Computed values

Crystal, Space group, System, Theory, Result
tetragonal Li₂HgSiSe₄, "I4̄2m, tetragonal", "(100) slab, 8.6 Å film", HSE12, ionization potential 5.65 eV
monoclinic La₃AlTl₃Sn₂, "Cm, monoclinic", -, DFT (PBEsol), ΔH_f -0.51 eV per atom
Ag₃ZnIn₈, -, "thin (111)-oriented layer, about 11 Å thick, with Al for the outermost In", DFT (r2SCAN), work function Φ 4.24 eV
tetragonal Nb₂Co₂In, "P4/mbm, tetragonal", "(100) slab, 3.5 Å film", DFT (PBEsol), magnetic moment 0.30 Bohr magnetons per atom